{"compound": "sodium lanthanum titanium oxide NaLaTi2O6", "space_group": "#146", "system": "neutral Ti antisite on the Na site, 40-atom host supercell, chemical potentials taken from the elemental phases", "method": "HSE06 hybrid DFT", "remark": "doubtful: it includes the strain energy of another functional's geometry", "formation energy E_f [eV]": 0.80}
{"compound": "Zr-Cu-Al compound ZrCu7Al5", "space_group": "#8", "system": "neutral Zr antisite on the Al site (next to 5 Al, 8 Cu and 1 Zr), 26-atom host supercell, chemical potentials taken from the elemental phases", "method": "HSE06 hybrid DFT", "remark": "doubtful: it includes the strain energy of another functional's geometry", "formation energy E_f [eV]": 1.06}
{"compound": "HfZrPd2Cu2Al2", "space_group": "#115", "system": "neutral Al antisite on the Cu site, 32-atom host supercell, chemical potentials taken from the elemental phases", "method": "PET-MAD-S 1.6 (machine-learned potential)", "formation energy E_f [eV]": 0.12}
{"compound": "Hf2ZrSe2Te4", "space_group": "P3m1", "system": "neutral Se-on-Zr antisite, 36-atom cell, from the pure elements", "method": "HSE06+D3(BJ)", "remark": "doubtful: it includes the strain energy of another functional's geometry", "formation energy E_f [eV]": 4.38}
{"compound": "SnGe15", "space_group": "R3m", "system": "neutral Ge vacancy (site 5 of 15), 48-atom cell, Sn-rich", "method": "r2SCAN meta-GGA", "remark": "doubtful", "formation energy E_f [eV]": 2.60}
{"compound": "Sr-Au-Ag-Al compound Sr2AuAg3Al4", "space_group": "#115", "system": "neutral Al antisite on the Ag site (5-fold site), 30-atom host supercell, chemical potentials taken from the elemental phases", "method": "DFT (PBEsol)", "formation energy E_f [eV]": 0.02}
{"compound": "Sc-Hf-Pt-Pd compound ScHfPtPd", "space_group": "#216", "system": "neutral Hf vacancy defect, 32-atom host supercell, chemical potentials taken from the elemental phases", "method": "DFT (PBEsol)", "remark": "doubtful", "formation energy E_f [eV]": 1.07}
{"compound": "lithium magnesium iron oxide LiMgFeO3", "space_group": "#5", "system": "neutral Li vacancy defect, 36-atom host supercell, chemical potentials taken from the elemental phases", "method": "HSE06 hybrid DFT", "remark": "doubtful: it includes the strain energy of another functional's geometry", "formation energy E_f [eV]": 4.93}
{"compound": "Ti-Ru-Al compound Ti5Ru8Al3", "space_group": "#10", "system": "neutral Ti vacancy defect (next to 8 Ru), 32-atom host supercell, chemical potentials taken from the elemental phases", "method": "HSE06 hybrid DFT", "remark": "doubtful: it includes the strain energy of another functional's geometry", "formation energy E_f [eV]": 6.42}
{"compound": "LaPdAl11", "space_group": "P-1", "system": "neutral Al vacancy (next to 10 Al), 26-atom cell, from the pure elements", "method": "r2SCAN meta-GGA", "formation energy E_f [eV]": 0.32}
{"compound": "magnesium iridium phosphide MgIrP", "space_group": "#62", "system": "neutral interstitial H atom, 24-atom host supercell, chemical potentials taken from the elemental phases", "method": "HSE06 hybrid DFT", "remark": "doubtful: it includes the strain energy of another functional's geometry", "formation energy E_f [eV]": 0.87}
{"compound": "strontium calcium sulfide Sr4CaS5", "space_group": "#139", "system": "neutral interstitial H atom, 30-atom host supercell, chemical potentials taken from the elemental phases", "method": "MACE-MPA-0 (machine-learned potential)", "formation energy E_f [eV]": 1.10}
{"compound": "YSc7", "space_group": "Fm-3m", "system": "neutral Y vacancy, 32-atom cell, Y-rich", "method": "HSE06 hybrid DFT", "remark": "doubtful: it includes the strain energy of another functional's geometry", "formation energy E_f [eV]": 1.96}
{"compound": "PtNi3Si5", "space_group": "P3m1", "system": "neutral Ni vacancy (next to 1 Pt and 7 Si), 36-atom cell, from the pure elements", "method": "r2SCAN-L", "remark": "doubtful: it includes the strain energy of another functional's geometry", "formation energy E_f [eV]": 1.74}
{"compound": "TaMo3S4Te4", "space_group": "#6", "system": "neutral Te vacancy defect (site 2 of 4), 24-atom host supercell, chemical potentials taken from the elemental phases", "method": "r2SCAN meta-GGA", "remark": "doubtful: it includes the strain energy of another functional's geometry", "formation energy E_f [eV]": 1.86}
{"compound": "Au-In-Bi compound Au4In7Bi", "space_group": "#215", "system": "neutral In vacancy defect (site 3 of 3), 24-atom host supercell, chemical potentials taken from the elemental phases", "method": "HSE06 hybrid DFT", "remark": "doubtful: it includes the strain energy of another functional's geometry", "formation energy E_f [eV]": 1.11}
{"compound": "cadmium zinc sulfide Cd6ZnS7", "space_group": "#119", "system": "neutral Zn antisite on the Cd site (site 1 of 3), 28-atom host supercell, chemical potentials taken from the elemental phases", "method": "DFT-LDA", "remark": "doubtful: it includes the strain energy of another functional's geometry", "formation energy E_f [eV]": -0.04}
{"compound": "Ta-Mo compound TaMo15", "space_group": "#221", "system": "neutral Ta antisite on the Mo site (site 1 of 4), 32-site supercell, μ_Ta at the Ta-rich limit", "method": "r2SCAN+SOC", "formation energy E_f [eV]": -0.60}
{"compound": "CeNiSb2", "space_group": "P4/nmm", "system": "neutral Ce vacancy, 32-atom cell, from the pure elements", "method": "DFT (PBEsol)", "formation energy E_f [eV]": 3.80}
{"compound": "Sr-Pd-Zn compound Sr2PdZn", "space_group": "#160", "system": "neutral Pd antisite on the Zn site, 28-atom host supercell, chemical potentials taken from the elemental phases", "method": "r2SCAN+D3(BJ)-ATM", "formation energy E_f [eV]": -0.34}
{"compound": "Si", "space_group": "#17", "system": "neutral single vacancy (site 3 of 7), 72-atom host supercell, chemical potentials taken from the elemental phases", "method": "DFT (PBEsol)", "formation energy E_f [eV]": 3.42}
{"compound": "cobalt antimonide Co2Sb3", "space_group": "#167", "system": "neutral interstitial N atom, 30-site supercell, μ_Co at the Co-rich limit", "method": "N12", "remark": "doubtful: it includes the strain energy of another functional's geometry", "formation energy E_f [eV]": 1.59}
{"compound": "Sb3Se4", "space_group": "#166", "system": "neutral Sb vacancy defect (site 1 of 2), 49-site supercell, μ_Se at the Se-rich limit", "method": "PET-OMat-S (machine-learned potential)", "remark": "doubtful: it includes the strain energy of another functional's geometry", "formation energy E_f [eV]": -1.60}
{"compound": "Ba4GeTeI2", "space_group": "P2/m", "system": "neutral Ge-on-Te antisite, 32-atom cell, from the pure elements", "method": "HSE06 hybrid DFT", "remark": "doubtful: it includes the strain energy of another functional's geometry", "formation energy E_f [eV]": 3.62}